With HSE06 ΔSCF on r²SCAN geometries, we obtain for F on O's site next to Ga on Zr's site in monoclinic ZrO2 (space group P21/c) (charge 0, on the O site with 3 Zr at 2.05 to 2.16 Å, atom: Zr with 6 O at 2.04 to 2.25 Å and 1 F at 2.19 Å, 2.2 Å from the defect) (remark: such values missed their lab check, which had only other elements) a core-level Zr 3d binding-energy shift (relative to the perfect crystal) of 0.30 eV.
With r²SCAN ΔSCF, we obtain for Zr on Hf's site next to interstitial N in monoclinic HfO2 (space group P21/c) (charge -1, on the O site with 3 Hf at 2.04 to 2.14 Å, atom: Zr with 7 O at 2.05 to 2.34 Å and 1 N at 2.22 Å, part of the defect) (remark: such values missed their lab check, which had only other elements) a core-level Zr 3d binding-energy shift (relative to Zr on Hf's site at charge 0) of -0.57 eV, an initial-state part of the Zr 3d shift (relative to Zr on Hf's site at charge 0) of -0.39 eV and a final-state (screening) part of the Zr 3d shift (relative to Zr on Hf's site at charge 0) of -0.18 eV.
With r²SCAN ΔSCF, we obtain for La_Zr-Sc_Hf in ordered Hf₀.₅Zr₀.₅O₂ (space group #7) (polar orthorhombic phase, Hf and Zr in alternate (001) planes, charge 0, atom: Zr with 8 O at 2.00 to 2.47 Å, 3.7 Å from the defect) (remark: such values missed their lab check, which had only other elements) a core-level Zr 3d binding-energy shift (relative to the perfect crystal) of 0.16 eV, an initial-state part of the Zr 3d shift (relative to the perfect crystal) of 0.17 eV and a final-state (screening) part of the Zr 3d shift (relative to the perfect crystal) of -0.01 eV.
Calculations on a Zr atom (bonded to 6 O at 2.03 to 2.24 Å; 3.5 Å from the defect's centre; 3.2 Å into the orthorhombic Hf0.5Zr0.5O2 from the electrode's outer plane that the polarization points towards) at N on O's site (in the electrode's outer plane that the polarization points towards) in a stack of orthorhombic Hf0.5Zr0.5O2 between W(001) electrodes with 6.0 more O per nm² with LAK ΔSCF on r²SCAN geometries (remark: atoms' shifts narrowly missed their lab check; one small model of the interface; the stack has a lower, rebuilt form; includes a wider rearrangement of the stack; atoms move off their sites; without the defect, a final state screened by an electron from the metal, up to 1 eV under the poorly screened one; a final state screened by an electron from the metal, up to 1 eV under the poorly screened one) yield a core-level Zr 3d binding-energy shift (relative to the same atom without the defect) of -0.02 eV.
With HSE06 ΔSCF on r²SCAN geometries, we obtain for Mg_Si-Zr_Si in alpha-quartz silica (charge -2, atom: Zr with 4 O at 1.84 to 2.00 Å, part of the defect) (remark: such values missed their lab check, which had only other elements) a core-level Zr 3d binding-energy shift (relative to Zr on Si's site at charge 0) of -2.59 eV.
Calculations on a Zr atom (bonded to 5 O at 2.05 to 2.14 Å; 2.5 Å from the defect's centre; 0.9 Å into the amorphous ZrO2 from the interface) at an O vacancy (charge -1; spin moment 1 μB; 1.9 Å into the amorphous ZrO2 from the interface) in a stack of amorphous ZrO2 on amorphous Al2O3 with r²SCAN ΔSCF on HSE06 geometries (remark: atoms' shifts narrowly missed their lab check; one small model of the interface; the mean of any spin-split line; includes a move of the unpaired electrons, which photoemission may not show) yield a core-level Zr 3d binding-energy shift (relative to the same atom without the defect) of -1.98 eV.
Calculations on V_O-Hᵢ in zircon-type ZrSiO₄ (charge -3, atom: Zr with 1 H at 1.89 Å, 6 O at 2.22 to 2.75 Å, 1 Si at 2.58 Å and 1 Zr at 3.07 Å, 1.5 Å from the defect) with r²SCAN ΔSCF (remark: such values missed their lab check, which had only other elements) yield a core-level Zr 3d binding-energy shift (relative to the perfect crystal) of -4.48 eV, an initial-state part of the Zr 3d shift (relative to the perfect crystal) of -3.51 eV and a final-state (screening) part of the Zr 3d shift (relative to the perfect crystal) of -0.97 eV.